Simulation summary

Q: What does derived from HSE06, and from the study of self-trapping (r2SCAN, with the carrier's self-interaction removed), with any spin-orbit correction give for Ba3SrMo4O16 [P1, triclinic]?
A: The computed band gap, with any spin-orbit shift, less the depth of the self-trapped hole's level is 3.53 eV.

Task: estimate the r2SCAN, against HSE06's band edges result for Co in an interstitial position (Co_i) in orthorhombic perovskite lanthanum yttriate.
Answer: defect's donor level, below the conduction-band bottom 2.79 eV, defect's acceptor level, above the valence-band top 4.04 eV and defect's deepest level, from the nearer band edge 3.13 eV

Q: What does an estimate of Ce³⁺'s light (r2SCAN+U ΔSCF and a learned potential's force constants, scaled to measurement) give for double perovskite La2MgHfO6?
A: The estimated energy of Ce³⁺'s 5d-4f emission is 3.35 eV.

Q: What does HSE06 give for ZrSnO3 [Pbam]?
A: The electronic permittivity is 5.25, the lowest optical vibration at Γ is 46 cm⁻¹ and the highest vibration at Γ, with the longitudinal shift is 793 cm⁻¹.